Computed values

When TaSbO5 (space group Pmc21) is calculated with HSE06@PBE, the computed bandgap is 3.30 eV.
We ran DFT (PBE) on Be3MnCoZn3 (space group P-4m2) (shear strain of +4.5% between the [110] and [001] directions) and found that its DOS within ~0.2 eV of EF is 0.502 states/eV per atom, its near-EF spin polarization is 8.87 % and its maximum atom-resolved spin moment is 2.011 Bohr magnetons.